Calculated properties

## CdMnO2 (space group R-3m)
r²SCAN+U results
total magnetic moment per atom: 0.00 Bohr magnetons per atom

## AgBiS2 (space group I4_1/amd, No. 141)
HSE results
calculated minimum vertical gap between the valence and conduction bands: 0.86 eV

## S2N2 (space group P2_1/c, No. 14)
the RPA on formation and cohesion (on r²SCAN's orbitals) results
RPA formation energy: 0.79 eV atom⁻¹
RPA atomization energy per atom: 2.96 eV atom⁻¹
experimental value: formation enthalpy = 460 kJ/mol for S4N4 (monoclinic, 298 K)

## Na5GaO4 (space group P-4m2, No. 115)
r²SCAN results
calculated band gap Eg: 2.84 eV